Calculated properties

| compound | system | functional | dTS(S–O) of the bond cleaved in the reaction [Å] | lower bound for the imaginary normal-mode frequency of the first-order saddle point [cm^-1] |
|---|---|---|---|---|
| clean Ru(0001) surface | reaction CH3O3S* → CH3O2S* + O* at a full inhibitor layer of methanesulfonic acid (bound by MeSO3H → CH3SO3* + ½ H2; 5.7 per nm²), cell footprint 1.57 nm² | r2SCAN+rVV10 | 1.96 | 421 |